DFT (PBEsol) run on HgSrN (mercury strontium nitride) (P42/mmc, tetragonal) finished: atomic volume = 21 Å³ per atom
PET-OMat-S (machine-learned potential) run on Rh5B4 (rhodium boride) (P63/mmc, hexagonal) finished: ΔH_f = -0.3 eV atom⁻¹
r2SCAN+D3(BJ) run on MoSnSi (P3212) finished: shear modulus (VRH average) = 105.0 GPa, E_VRH = 262.4 GPa, elastic constant C11 = 293.3 GPa, elastic constant C12 = 98.60 GPa, elastic constant C13 = 109.5 GPa
DFT (PBE) run on PdCo2PtGe2 (palladium cobalt platinum germanide) (P-6m2, hexagonal) finished: calculated band gap E_g = 0.0 eV